## Si, boron–tellurium defect pair (B_Si–Te_Si), charge 0, spin 1/2, about Cs symmetry, nucleus: Si with 3 Si at 2.34 Å and 1 Te at 2.64 Å, 4.21 Å from the atom with the most spin
DFT-HSE06 results
remark: the cell is far too small for this state; sensitive to the k-mesh
net spin on the atom (in its Voronoi cell): 0.068 electrons
net s spin on the atom (in its PAW sphere): 0.001 electrons
net p spin on the atom (in its PAW sphere): 0.021 electrons
net d spin on the atom (in its PAW sphere): 0.001 electrons

## silicon vacancy close to the Si(111)/SiO₂ interface, 4.9 Å into the Si from interface 1, at a site bonded to 4 Si, Fermi level at the VBM of Si, against Si
DFT-HSE06 results
remark: one site in one model; the defect moves or rebonds away from this site; not checked against measurements
formation energy (charge -2): 5.78 eV

## C₂H₅* → C₂H₄* + H* on Al/Cu-terminated θ-CuAl₂(101)
optB88-vdW//rev-vdW-DF2 results
remark: the same calculation in rev-vdW-DF2 missed its lab check
activation barrier from the adsorbed reactant: 1.39 eV

## amorphous InGaO_x (In/Ga = 1/5), In atom (neighbours O at 2.07, 2.15, 2.17 and 2.28 Å; H at 1.80 Å; nearest metal Ga at 2.95 Å; 1.8 Å from the defect) at an O vacancy holding one H (charge 0; as H on metal; the missing O was bonded to 1 In and 2 Ga; nearest metals Ga at 1.7 Å, In at 1.9 Å, Ga at 2.3 Å, Ga at 3.3 Å and In at 3.4 Å)
HSE06 on r2SCAN geometries results
remark: not checked against measurements; a learned potential made the glass; this method's Ga and In couplings were 30 to 70% too small in two measured radicals; the isotropic part lacks core polarization; this form is never the stable one in HSE06
isotropic ¹¹⁵In hyperfine coupling: -349 MHz
principal ¹¹⁵In hyperfine value (smallest in size): -271 MHz
principal ¹¹⁵In hyperfine value (middle in size): -385 MHz
principal ¹¹⁵In hyperfine value (largest in size): -393 MHz

## bond cleavage in HCOOH* to yield COOH* and H* on Mo(321) with an acetylacetonate adlayer of 1.8 ligands nm⁻², 1.67 nm² cell, acac: acetylacetonate
r2SCAN+rVV10//rev-vdW-DF2 results
remark: the same calculation in rev-vdW-DF2 missed its lab check on clean surfaces' barriers; the layer has a lower arrangement that the search missed; any barrier to entering the layer is left out
energy of the transition state relative to the gas-phase reactant: -1.85 eV

## a single H adatom on Hf(0001)
transition-state theory on r2SCAN+rVV10 with PBEsol's prefactor results
remark: this method missed its lab check on barriers; the slab's magnetism may be an artefact
rate per path of hopping in the easiest direction (25 °C): 6.1e+07 s⁻¹
rate per path of hopping in the easiest direction (100 °C): 7.5e+08 s⁻¹
rate per path of hopping in the easiest direction (250 °C): 1.4e+10 s⁻¹
rate per path of hopping in the easiest direction (400 °C): 6.8e+10 s⁻¹

## reaction Ru(Me-amd)2(CO)2* → Ru(Me-amd)2(CO)* + CO* on Ru(10-15) precovered with 10.6 B per nm², 1.69 nm² cell, Me-amd: N,N'-dimethylacetamidinate
RPBE//rev-vdW-DF2 results
remark: the barrier may be far too high, as the path may not begin at the reactant's lowest pose; the saddle has no imaginary mode on a rigid slab; the surface itself rearranges; the search may have missed a lower arrangement of the layer; it binds differently on the clean surface
energy of the transition state less that on the clean surface, both relative to the gas: 1.14 eV

## InP, carbon–oxygen defect pair (C_P–O_P), charge 0, atom: O with 3 In at 2.21 Å, part of the defect
HSE06 ΔSCF on r2SCAN geometries results
remark: such values missed their lab check; one k-point can split like atoms by about 0.3 eV
core-level O 1s binding-energy shift (relative to O on P's site at charge +1): -0.68 eV

## the gas-phase dissociative ionization e⁻ + Zr(SiH3)(NMe2)3 → Zr(NMe2)3 + SiH3⁺ + 2 e⁻
ωB97M-V//ωB97X-D3(BJ) results
remark: not checked against measurements
thermochemical threshold energy at 0 K: 10.90 eV

## bare CoO(100) surface, reaction Co* + NbCl5(g) → [1 Nb in Co's place, with 3 Cl adsorbed]* + CoCl2(g) at a top Co atom (originally bonded to 5 O), 1.42 nm² cell
rev-vdW-DF2//r2SCAN+rVV10 results
remark: not checked against measurements; its electronic state is in doubt
reaction energy of the conversion: -2.76 eV

## gas-phase oxidative addition CuCp + CH4 → CuH(CH3)Cp
ωB97X-D3(BJ) results
remark: a species has a lower, rearranged form; a species is a high-lying triplet, not what would really form
Hirshfeld charge on the Cu in the product: 0.43 e

## charge-neutral 180° domain wall in single-layer PbGeTe₂ of the SnS type, Ge and Te above and Pb and Te below, started on a row with an upper metal, two walls per 6 cells
r2SCAN+rVV10 results
remark: not checked against measurements; the wall may be at a saddle, and functionals differ widely
wall energy (negative if stripes are preferred): 53.20 meV/Å
peak polar displacement between the walls as a share of the uniform layer's: 1.15

## an extra Ir atom in hydrogenated amorphous silicon carbonitride (SiCN:H) with 21% H, charge 0, mean over cells
HSE06 on r2SCAN geometries results
remark: not checked against measurements; the glass is a bond-switching model; charge or spin leaves the guest in some cells; the guest binds to a flaw of the glass in some cells; the glass settles at the lowest site, which raises the barrier; a lower path may be missing
barrier to migrate 10 Å from its lowest site: 5.15 eV

## diamond (C), substitutional sodium impurity (Na_C), net spin 1 μB at charge -2 and 0 μB at charge -3
DD-r2SCAN results
remark: an unsure charge correction; other motions may carry the capture; such barriers missed their lab check, and real ones can be far lower
Marcus capture barrier (electron capture at charge -2): 0.36 eV

## beta-SiC, iron incorporated on the silicon sublattice (Fe_Si), 3C polytype, charge +1, spin 1/2, about D2d symmetry, nucleus: Si with 4 C at 1.88 to 1.89 Å, 4.36 Å from the atom with the most spin, mean of 2 alike
PBEsol on HSE06 geometries results
remark: the ground state is unsure; may be spin-contaminated; not a gapped ground state in this method
net spin on the atom (in its Voronoi cell): 0.000 electrons

## amorphous 5:1:6 indium-gallium-zinc oxide, In atom (bonded to 6 O; 3.65 Å from the defect) at an O vacancy (charge 0; the missing O was bonded to 1 In and 2 Zn; nearest metals In at 1.3 Å, Zn at 1.7 Å, Zn at 2.7 Å, Zn at 2.8 Å and Zn at 3.2 Å)
LAK on r2SCAN geometries results
remark: such values missed their lab check, which had only other elements; a learned potential made the glass; includes a lasting rearrangement of the glass
quadrupole coupling C_Q of ¹¹⁵In: -136 MHz

## reaction Ir(EtCp)(chd)* → Ir(chd)* + (EtCp)* on Ir(211) precovered with 5.5 H per nm², 1.82 nm² cell, chd: 1,3-cyclohexadiene
harmonic transition-state theory on rev-vdW-DF2 results
remark: this method missed its lab check on clean surfaces' barriers; may be too fast, as any rise to the separated fragments isn't counted
log10 of the reaction probability per collision from the gas (300 °C, if the layer doesn't block it): 0.0

## amorphous 3:1:2 indium-gallium-zinc oxide, O atom (bonded to 3 In; 3.45 Å from the defect) at interstitial H (charge -1; as a hydroxyl; nearest metals Ga at 2.3 Å, Zn at 2.6 Å, In at 2.7 Å, Ga at 2.8 Å and In at 2.8 Å)
LAK on r2SCAN geometries results
remark: such values missed their lab check; a learned potential made the glass; it may ionize in a larger cell; metals trap two of the electrons, and in HSE06 such forms are almost never as stable as charge +1
quadrupole coupling C_Q of ¹⁷O: 3.45 MHz

## hydroxylated α-Al2O3(0001), with 15.3 bridging OH per nm², reaction O-H* + NbF5 → O-NbF4* + HF (first ligand exchange), 1.37 nm² cell
r2SCAN+rVV10 results
remark: not checked against measurements
reaction energy (from the separated reactants to the separated products): -1.43 eV
reaction energy (from the separated reactants to the adsorbed products, before desorption): -2.19 eV
desorption energy of the gaseous product: 0.76 eV

## monoclinic ZrO₂ in P2₁/c, #14, chlorine–gallium defect pair (Cl_O–Ga_Zr), charge -1, spin 1/2, on the O site with 3 Zr at a mean 2.09 Å, about C1 symmetry, nucleus: Zr with 7 O at 2.07 to 2.27 Å, 3.18 Å from the atom with the most spin
DFT-HSE06 results
remark: not checked against measurements; this charge is never the stable one
quadrupole coupling eQVzz/h of ⁹¹Zr: -11.8 MHz
field-gradient asymmetry η: 0.52

## amorphous GaZnO_x (Ga/Zn = 1/2), Zn atom (bonded to 4 O; 3.21 Å from the defect) at an O vacancy holding one H (charge -1; as H on metal; the missing O was bonded to 4 Zn; nearest metals Zn at 1.8 Å, Zn at 1.8 Å, Zn at 2.0 Å, Zn at 2.2 Å and Ga at 3.1 Å)
DFT-r2SCAN results
remark: not checked against measurements; a learned potential made the glass; it may ionize in a larger cell; metals trap two of the electrons, and in HSE06 such forms are almost never as stable as charge +1; without the cell's charged background, about 0.2 eV higher per unit of positive charge; with the core hole its sign may differ
initial-state Zn 1s binding-energy shift (relative to its element's mean in the defect-free film): 0.15 eV
initial-state Zn 1s binding-energy shift (relative to the same atom without the defect): -0.02 eV

## cyclo[C(CHCH3)CHCHCHCH] adsorbed on Ni/Si-terminated NiSi(010) (axes b < a < c)
rev-vdW-DF2 results
remark: this method missed its lab check
adsorption energy (negative if bound): -3.13 eV
formation energy (against CH4(g) and H2(g)): 5.15 eV

## dissociation of adsorbed CHNH₂ into adsorbed CNH₂ and H on Pt(111)
optB88-vdW//rev-vdW-DF2 results
remark: the same calculation in rev-vdW-DF2 missed its lab check
activation barrier from the adsorbed reactant: 0.77 eV

## a Si vacancy with added 3 H near the interface of SiO2 on 4H-SiC(11-20), 2.3 Å into the 4H-SiC from interface 1
DFT-HSE06 results
remark: one site in one model; not checked against measurements
binding energy (positive if bound) relative to 3 separate atoms of interstitial H 6.8 Å into the 4H-SiC (Fermi level at the CBM of 4H-SiC): 8.13 eV